DFT results

- Ag3Mg(AsO4)2 (space group P1): r2SCAN distance to the convex hull 112 meV/atom, E_coh 3.90 eV per atom, density 5.01 g cm⁻³
- Nb2V3Si (space group R-3m): r2SCAN product of resistivity and electron mean free path along the least favourable axis 11.6 ×10⁻¹⁶ Ω m²
- TlMg2In2Cl7 (space group C2/m): r²SCAN+SOC r2SCAN E_g w/ SOC 3.39 eV
- ScPd8Ga2 (space group C2/m): r2SCAN average volume per atom 15.2 Å³/atom
- KBeInF6 (space group P21/m): r²SCAN shifted to the HSE06 gap energy at which direct absorption first reaches 1 per micrometre 7.67 eV, computed onset–gap separation (E_onset − E_gap) 0.26 eV, energy at which direct absorption first reaches 10 per micrometre 7.99 eV, direct-transition absorption coefficient α(589 nm) 0.00 per μm, theoretical maximum power conversion efficiency of a 0.5 μm thick solar cell from direct absorption 0.0 %
- C5H10N7NaO2 (space group P-1): r²SCAN+rVV10 effective mass of electrons 11.00 mₑ
- LaGaF6 (space group Fm-3m): r2SCAN mean La Bader volume 19.7 Å³, mean Ga Bader volume 6.4 Å³, mean F Bader volume 16.9 Å³
- SrMnO2Br (space group Cmcm): r²SCAN+U shifted to the HSE06 gap long-wavelength refractive index 1.85, optical dielectric constant 3.41, refractive index at a wavelength of 589 nm 1.88, long-wavelength refractive-index anisotropy 0.179, Δn(589 nm) 0.196, Abbe value 33
- Na2MgSiSe4 (space group I-4): r²SCAN+rVV10 ab-plane hole mass 3.0 mₑ, m_h* along c 1.2 mₑ
- Y3Sc7Ni4 (space group C2/m): r2SCAN absorptive part of the interband relative permittivity at 3 eV 12, absorptive part of the interband relative permittivity at 5 eV 5.3
- CrB2O4 (space group C2/c): r²SCAN+U (remark: elastically unstable) single-crystal elastic constant C11 337 GPa, single-crystal elastic constant C12 90.0 GPa, single-crystal elastic constant C13 86.0 GPa, single-crystal elastic constant C22 233 GPa, single-crystal elastic constant C23 126 GPa, single-crystal elastic constant C33 356 GPa
- Mg2OSe (space group Pmmn): r2SCAN mean Mg Bader volume 5.3 Å³, mean O Bader volume 15.9 Å³, mean Se Bader volume 33.7 Å³
- SrCaGa2N2 (space group P4mm): r2SCAN CIE L* 64, CIE a* 7, b* 18, CIELAB chroma 19
- CaBi2IrO8 (space group Cmmm): r2SCAN Bi 6s orbital occupancy per atom 1.3, centre of gravity of the occupied Bi 6s states with respect to the Fermi energy -9.40 eV, Bi 6p orbital occupancy per atom 1.1, centre of gravity of the occupied Bi 6p states with respect to the Fermi energy -5.01 eV, Ir 5d orbital occupancy per atom 6.2, centre of gravity of the occupied Ir 5d states with respect to the Fermi energy -4.65 eV
- La4AuC (space group C2/c): r2SCAN Drude plasma energy ħΩ_p 2.05 eV, rms band velocity at the Fermi level 2.16 ×10⁵ m/s, product of resistivity and mean free path 27.2 ×10⁻¹⁶ Ω m², minimum plasma frequency 1.90 eV, ħω_p (max) 2.15 eV, resistivity–mean free path product along the best axis 25.0 ×10⁻¹⁶ Ω m²
- RbPaPo3 (space group P63/mmc): r²SCAN+rVV10 absorptive part of the interband relative permittivity at 0.5 eV 1.4, absorptive part of the interband relative permittivity at 0.75 eV 3.4, absorptive part of the interband relative permittivity at 1 eV 6.5, absorptive part of the interband relative permittivity at 1.25 eV 4.9, absorptive part of the interband relative permittivity at 1.5 eV 9.3, absorptive part of the interband relative permittivity at 2 eV 7.5